DFT results

hexagonal TiMoN₂ in P6₃/mmc, treated as non-magnetic
functional: r²SCAN
formation enthalpy: -1.1 eV atom⁻¹